compound & space group & theory & result \\
\hline
Ba7Nb3O15 & P1 & r²SCAN & 24 component of the elastic stiffness tensor in Voigt notation 1.7 GPa; 25 component of the elastic stiffness tensor in Voigt notation 4.9 GPa; 26 component of the elastic stiffness tensor in Voigt notation 5.1 GPa; 34 component of the elastic stiffness tensor in Voigt notation 3.2 GPa; 35 component of the elastic stiffness tensor in Voigt notation -4.7 GPa; 36 component of the elastic stiffness tensor in Voigt notation 5.1 GPa \\
ordered Zr0.6Ti0.4 & C2/c & r²SCAN & 46 component of the elastic stiffness tensor in Voigt notation 2.1 GPa \\
B-type gadolinium disilicate & - & r²SCAN & 11 component of the elastic stiffness tensor in Voigt notation 232 GPa; 12 component of the elastic stiffness tensor in Voigt notation 84.2 GPa; 13 component of the elastic stiffness tensor in Voigt notation 110 GPa; 22 component of the elastic stiffness tensor in Voigt notation 261 GPa; 23 component of the elastic stiffness tensor in Voigt notation 71.4 GPa; 33 component of the elastic stiffness tensor in Voigt notation 217 GPa \\
La2Zn & I4/mmm & r²SCAN & 11 component of the elastic stiffness tensor in Voigt notation 67.0 GPa; 12 component of the elastic stiffness tensor in Voigt notation 22.9 GPa; 13 component of the elastic stiffness tensor in Voigt notation 25.0 GPa; 33 component of the elastic stiffness tensor in Voigt notation 49.0 GPa; 44 component of the elastic stiffness tensor in Voigt notation 30.6 GPa; 66 component of the elastic stiffness tensor in Voigt notation 24.0 GPa \\
SnTe3O8 & Ia-3 & r²SCAN & 11 component of the elastic stiffness tensor in Voigt notation 101 GPa; 12 component of the elastic stiffness tensor in Voigt notation -1.2 GPa; 44 component of the elastic stiffness tensor in Voigt notation 31.4 GPa \\
AgRhO3 & Pmma & r²SCAN & 11 component of the elastic stiffness tensor in Voigt notation 298 GPa; 12 component of the elastic stiffness tensor in Voigt notation 86.5 GPa; 13 component of the elastic stiffness tensor in Voigt notation 129 GPa; 22 component of the elastic stiffness tensor in Voigt notation 252 GPa; 23 component of the elastic stiffness tensor in Voigt notation 115 GPa; 33 component of the elastic stiffness tensor in Voigt notation 240 GPa \\
Ti2Pt2InSb & I-42d & r²SCAN & 11 component of the elastic stiffness tensor in Voigt notation 212 GPa; 12 component of the elastic stiffness tensor in Voigt notation 115 GPa; 13 component of the elastic stiffness tensor in Voigt notation 115 GPa; 33 component of the elastic stiffness tensor in Voigt notation 209 GPa; 44 component of the elastic stiffness tensor in Voigt notation 66.8 GPa; 66 component of the elastic stiffness tensor in Voigt notation 67.3 GPa \\
Cs3AuS2 & R-3c & r2SCAN+rVV10 & 11 component of the elastic stiffness tensor in Voigt notation 25.1 GPa; 12 component of the elastic stiffness tensor in Voigt notation 16.0 GPa; 13 component of the elastic stiffness tensor in Voigt notation 16.0 GPa; 33 component of the elastic stiffness tensor in Voigt notation 30.0 GPa; 44 component of the elastic stiffness tensor in Voigt notation 6.3 GPa; 14 component of the elastic stiffness tensor in Voigt notation 0.5 GPa \\
Ca3LaCr2Ti2O12 & P1 & r2SCAN+U & 44 component of the elastic stiffness tensor in Voigt notation 116 GPa; 55 component of the elastic stiffness tensor in Voigt notation 108 GPa; 66 component of the elastic stiffness tensor in Voigt notation 106 GPa; 14 component of the elastic stiffness tensor in Voigt notation 2.9 GPa; 15 component of the elastic stiffness tensor in Voigt notation 0.2 GPa; 16 component of the elastic stiffness tensor in Voigt notation -3.0 GPa \\
Y2CoC4 & Ibam & r²SCAN & 44 component of the elastic stiffness tensor in Voigt notation 55.8 GPa; 55 component of the elastic stiffness tensor in Voigt notation 70.1 GPa; 66 component of the elastic stiffness tensor in Voigt notation 45.3 GPa \\
Hf3Ni2Rh2As4 & Pm & r²SCAN & 44 component of the elastic stiffness tensor in Voigt notation 74.2 GPa; 55 component of the elastic stiffness tensor in Voigt notation 61.7 GPa; 66 component of the elastic stiffness tensor in Voigt notation 73.5 GPa; 15 component of the elastic stiffness tensor in Voigt notation -13.2 GPa; 25 component of the elastic stiffness tensor in Voigt notation -1.6 GPa; 35 component of the elastic stiffness tensor in Voigt notation -15.8 GPa \\
BaMg2GeSi & I4mm & r²SCAN & 11 component of the elastic stiffness tensor in Voigt notation 112 GPa; 12 component of the elastic stiffness tensor in Voigt notation 18.2 GPa; 13 component of the elastic stiffness tensor in Voigt notation 29.1 GPa; 33 component of the elastic stiffness tensor in Voigt notation 81.1 GPa; 44 component of the elastic stiffness tensor in Voigt notation 52.0 GPa; 66 component of the elastic stiffness tensor in Voigt notation 38.2 GPa \\